DFT results

[r2SCAN] HfScGe2N5 [P-1]: net spin moment = 0.0 μB/atom
[r²SCAN+rVV10] Nb4Fe7Si [P-3m1]: calculated band gap Eg = 0.0 eV
[r²SCAN+U] MoEu2O4 [Pbca] (remark: the magnetic order is undecided): largest site-resolved magnetic moment = 6.35 μB, saturation magnetization = 0.00 T, Fermi-level spin polarization magnitude = 0.00 %, E(lowest non-FM order) − E(FM) = -36 meV per magnetic atom
[r²SCAN+U] NiSr3O4 [C2/m]: ΔEf = -2.5 eV/atom
[r²SCAN+rVV10] Sb2SiSe7 [P21]: mass per unit volume = 4.77 g/cm^3, signed distance to the hull of all other phases (positive above) = 60 meV/atom, atomization energy per atom = 3.17 eV/atom
[r²SCAN+rVV10] Y2PtP2S [Immm], no spin: calculated band gap Eg = 0.4 eV
[r2SCAN] ZnTi3C2 MAX phase: ΔEf = -0.8 eV/atom
[PBEsol] Be2Ca3Si3 [Cmcm]: ΔEf = -0.4 eV/atom